Formula  Space group  Case  Method  Remark  Result
Pt2RhCu9  P4/mmm  -  PW91  -  average DOS within approximately ±0.4 eV of the Fermi level 0.543 states/eV per atom
VP2O7  P21/c  -  DFT (PBEsol)  doubtful  average DOS within approximately ±0.4 eV of the Fermi level 0.301 states/eV per atom; spin polarisation near the Fermi level 99.58 %
WTi₃O₈  C222  +3% (010) biaxial strain  PW91  doubtful: the average over energy may be far from the value at the Fermi level itself, and can even change the other way  average DOS within approximately ±0.4 eV of the Fermi level 0.478 states/eV per atom; spin polarisation near the Fermi level 30.38 %
WNb₃S₇Se  P3m1  (0001) in-plane biaxial strain of +1%, no out-of-plane cell relaxation  revTPSS  doubtful  average DOS within approximately ±0.4 eV of the Fermi level 0.526 states/eV per atom
Ti₃WSi₈  Amm2  -  SCAN  -  average DOS within approximately ±0.4 eV of the Fermi level 0.451 states/eV per atom
Ba₃ZrNb₂O₉  Cmmm  -  DFT (PBE)  -  average DOS within approximately ±0.4 eV of the Fermi level 0.209 states/eV per atom
Co₈SiGe₃  Imm2  at 4 GPa  DFT (PBEsol)  -  average DOS within approximately ±0.4 eV of the Fermi level 1.129 states/eV per atom
TaSi₅C₆  P3m1  -  rev-vdW-DF2  -  average DOS within approximately ±0.4 eV of the Fermi level 0.152 states/eV per atom
TaVNbCN₂  Amm2  (010) in-plane biaxial strain of +3%, no out-of-plane cell relaxation  DFT (PBEsol)  -  average DOS within approximately ±0.4 eV of the Fermi level 0.308 states/eV per atom; strain energy Es 38.88 meV atom⁻¹; half-trace of the in-plane stress tensor (compression negative) 18.40 GPa
Au₂In₆Sn  P3̄m1  P3̄m1 ordered phase, 33% dissimilar pairs  DFT (PBE)  doubtful  average DOS within approximately ±0.4 eV of the Fermi level 0.334 states/eV per atom
NaVS₂  C2/m  (001) in-plane biaxial strain of +4.5%, no out-of-plane cell relaxation  DFT (PBEsol)  doubtful  average DOS within approximately ±0.4 eV of the Fermi level 0.751 states/eV per atom
W₃SnSe₆Te₂  P6̄m2  -  DFT (PBEsol)  -  average DOS within approximately ±0.4 eV of the Fermi level 0.249 states/eV per atom
Ta5Hf3C8  R-3m  -  r2SCAN meta-GGA  -  average DOS within approximately ±0.4 eV of the Fermi level 0.253 states/eV per atom
Ru₅Rh  Pmm2  +1.5% [100] uniaxial strain  DFT (PBE)  -  average DOS within approximately ±0.4 eV of the Fermi level 0.929 states/eV per atom; strain energy Es 4.317 meV atom⁻¹; σ (uniaxial, tension positive) 6.598 GPa
W₂ReS₆O₃  Cmmm  -  DFT (PBE)  -  average DOS within approximately ±0.4 eV of the Fermi level 0.362 states/eV per atom
SnPbGeSi  Pmm2  -3% (001) biaxial strain  PW91  -  average DOS within approximately ±0.4 eV of the Fermi level 0.101 states/eV per atom
CaOs₄Sb₁₂ skutterudite  -  -  DFT (PBE)  -  average DOS within approximately ±0.4 eV of the Fermi level 0.526 states/eV per atom
Au₇In₃Sn₂Bi₃  P3m1  -  DFT (PBE)  -  average DOS within approximately ±0.4 eV of the Fermi level 0.425 states/eV per atom
Nb2Mo2SSe7  P3m1  -1% biaxial strain in the (0001) plane  PBE+D3(BJ)  -  average DOS within approximately ±0.4 eV of the Fermi level 0.393 states/eV per atom; strain energy Es 2.855 meV atom⁻¹; half-trace of the in-plane stress tensor (compression negative) -2.160 GPa
Sr3Ru2O5Br2  I4/mmm  -  DFT (PBEsol)  -  average DOS within approximately ±0.4 eV of the Fermi level 0.623 states/eV per atom
Ba₂CuCrF₈  Fmmm  +0.75% (100) biaxial strain  DFT (PBE)  doubtful  average DOS within approximately ±0.4 eV of the Fermi level 0.388 states/eV per atom; spin polarisation near the Fermi level 43.25 %
TaW₂Mo₂C₅  P6̄m2  P6̄m2 ordered phase, 13% dissimilar pairs  r2SCAN meta-GGA  -  average DOS within approximately ±0.4 eV of the Fermi level 0.276 states/eV per atom
NbWMo₂S₈  Imm2  (010) in-plane biaxial strain of +3%, no out-of-plane cell relaxation  GFN1-xTB (tight binding)  -  average DOS within approximately ±0.4 eV of the Fermi level 0.325 states/eV per atom
HfZr₂TiSe₈  P2/m  (100) in-plane biaxial strain of +1%, no out-of-plane cell relaxation  rev-vdW-DF2  -  average DOS within approximately ±0.4 eV of the Fermi level 0.229 states/eV per atom; strain energy Es 1.678 meV atom⁻¹; half-trace of the in-plane stress tensor (compression negative) 1.248 GPa
NbTa2ReTe8  P3m1  -  DFT-LDA  doubtful  average DOS within approximately ±0.4 eV of the Fermi level 0.729 states/eV per atom
HfTi₄Se₁₀  P3̄m1  at 1.5 GPa  PBE+D3(BJ)  -  average DOS within approximately ±0.4 eV of the Fermi level 0.297 states/eV per atom
Nb3WNi4Si4  Pm  -  DFT-LDA  -  average DOS within approximately ±0.4 eV of the Fermi level 0.567 states/eV per atom
TaWS₄  P3̄m1  +2.4% (0001) biaxial strain  r2SCAN meta-GGA  doubtful  average DOS within approximately ±0.4 eV of the Fermi level 0.314 states/eV per atom
Fe₃O₄  F4̄3m  -  DFT (PBEsol)  doubtful  average DOS within approximately ±0.4 eV of the Fermi level 0.774 states/eV per atom
TaSi₃C₄  P3m1  -  DFT (PBE)  -  average DOS within approximately ±0.4 eV of the Fermi level 0.158 states/eV per atom
GeInSb3Te7  P3m1  -  r2SCAN meta-GGA  -  average DOS within approximately ±0.4 eV of the Fermi level 0.152 states/eV per atom
Ge11C  P3m1  -0.8% biaxial strain in the (0001) plane  GFN1-xTB (tight binding)  -  average DOS within approximately ±0.4 eV of the Fermi level 0.135 states/eV per atom; strain energy Es 1.338 meV atom⁻¹; half-trace of the in-plane stress tensor (compression negative) -1.286 GPa